{"formula": "a-Al₂O₃ with a surface OH coverage of 7.2 per nm²", "case": "reaction Mo(CO)6 → Mo(CO)5* + CO at a full inhibitor layer of butylamine (bound by BuNH2 + OH* → C4H10N* + H2O; 3.6 per nm²), 1.11 nm² cell", "xc": "r²SCAN+rVV10", "remark": "an unconfirmed saddle; one patch of a glass that a learned potential made; the slab has a lower form", "Mo–O distance of the forming or breaking bond in the activated complex [angstrom]": 2.79, "Mo–C distance of the forming or breaking bond in the activated complex [angstrom]": 2.91}
{"formula": "sinoite (disilicon dinitride oxide)", "case": "C_N–V_O, charge -1", "xc": "r²SCAN", "remark": "such values missed their lab check", "initial-state N 1s core-level binding energy shift relative to the pristine crystal for an atom 3.5 Å from the defect center (higher value of 2 inequivalent site types at that distance) [eV]": -0.38, "initial-state E_B(defective) − E_B(pristine) for N 1s, averaged over 2 atoms 3.8 Å from the defect center [eV]": -0.46, "O 1s XPS binding energy shift from the pristine host (initial-state approximation, one atom 3.9 Å away from the defect center) [eV]": -0.83, "O 1s XPS binding energy shift from the pristine host (initial-state approximation, one atom 4.0 Å away from the defect center) [eV]": -0.84}
{"formula": "α-quartz silica", "case": "F_O–Hᵢ, charge -1, spin 1/2, about C1 symmetry, nucleus: O with 2 Si at 1.59 to 1.71 Å, 3.02 Å from the atom with the most spin", "xc": "r²SCAN on HSE06 geometries", "remark": "this charge is never the stable one; in a test radical the isotropic part was over 25% off the all-electron value", "¹⁷O A_iso [MHz]": -13.5, "¹⁷O axial hyperfine parameter b with A∥ = a + 2b [MHz]": -3.41}
{"formula": "adsorbed CH₃ on the Al-terminated (001) surface of θ-CuAl₂", "case": "1.46 nm² cell", "xc": "RPBE//rev-vdW-DF2", "remark": "not checked against measurements; the surface itself rearranges", "average adsorption energy per adsorbate at a coverage of 4.1 nm⁻² (negative if bound) [eV]": -1.89, "average adsorption energy per adsorbate at a coverage of 6.8 nm⁻² (negative if bound) [eV]": -1.80, "average adsorption energy per adsorbate at a coverage of 8.9 nm⁻² (negative if bound) [eV]": -1.58}
{"formula": "gaseous Zr(tBu)Cl2", "case": "name: (tert-butyl)dichlorozirconium", "xc": "ωB97M-V//ωB97X-D3(BJ)", "remark": "not checked against measurements", "adiabatic ionisation potential (AIP) [eV]": 6.56}
{"formula": "single Cu self-adatom on Cu(110) under 3% biaxial compression", "xc": "transition-state theory on r²SCAN+rVV10", "remark": "not checked against measurements", "Γ_hop per path in the second easiest direction at 25 °C [s⁻¹]": 1.7e-08, "Γ_hop per path in the second easiest direction at 100 °C [s⁻¹]": 0.00021, "Γ_hop per path in the second easiest direction at 250 °C [s⁻¹]": 10, "Γ_hop per path in the second easiest direction at 400 °C [s⁻¹]": 3900}
{"formula": "4H-silicon carbide", "sg": "P6₃mc", "case": "P_Si–V_Si, 4H polytype, charge 0, spin 3/2, on the hexagonal site of Si and the quasi-cubic site of Si, about Cs symmetry", "xc": "HSE06", "remark": "such values missed their lab check; not corrected for spin contamination; values under 150 MHz may be the supercell's", "D_SS [MHz]": 555, "magnitude of the transverse zero-field splitting from dipolar spin-spin coupling alone [MHz]": 11}
{"formula": "Si–Si bond cleavage in the SiGe cluster model SiH(GeH₃)(SiH₃)-SiH₃ by OH⁻ in aqueous solution", "case": "3 further explicit waters, etchant at 1 mol/L, associative path", "xc": "ωB97M-V/C-PCM//B3LYP-D4", "remark": "this method missed its lab check", "ΔG of the reactant complex vs. separated reactants (25 °C) [kJ mol⁻¹]": 45.2, "first transition-state free energy referenced to the reactants at infinite separation (silicon–oxygen bond formation, 25 °C) [kJ mol⁻¹]": 42.5, "relative Gibbs energy of intermediate 1 (adduct, 25 °C, separated reactants = 0) [kJ mol⁻¹]": 12.8, "Gibbs free energy of TS2 (Si–Si bond cleavage) relative to the separated reactants at 25 °C [kJ mol⁻¹]": 51.0, "Gibbs free energy of the second intermediate (bond cleaved, new group on the central atom) relative to the separated reactants at 25 °C [kJ mol⁻¹]": 40.8, "free energy of the product complex with respect to the isolated reactants at 25 °C [kJ mol⁻¹]": -56.2}